DFT results

- BeCuS2 (space group P-4m2): HSE06 computed band gap 0.0 eV
- SrInClBr2 (space group P21/m), (0 1 0) surface plane, 14.1 Å thin film: vdW-DF3-opt2 electron affinity 2.6 eV
- LaPdGeP (space group P4/nmm), (100) surface, 10.4 Å film: PBEsol density of states within about 0.2 eV of the Fermi level 0.582 states/eV per atom
- ordered In0.5Ga0.5F3 (space group R-3), (11-20) surface plane, 7.8 Å thin film: HISS computed band gap 6.9 eV
- SrRuGa, (101) film, about 8 Å thick (on the ordered crystal's own axes): r2SCAN (remark: doubtful) density of states within about 0.2 eV of the Fermi level 0.436 states/eV per atom
- Ti3Cu4Ge2 (space group P-62m), (10-10) surface plane, 15.9 Å thin film: r2SCAN+rVV10 density of states within about 0.2 eV of the Fermi level 0.554 states/eV per atom
- Zr4CoAg (space group P4/mcc): r2SCAN+rVV10 volume 20 Å³/atom
- lutetium orthotantalate (LuTaO4) (space group C2/m), (0 0 1) surface plane, 13.4 Å thin film: HSE06 mean distance to the nearest neighbour 1.950 Å, distance between the film's outermost nuclei 13.23 Å, shortest distance between two atoms 1.721 Å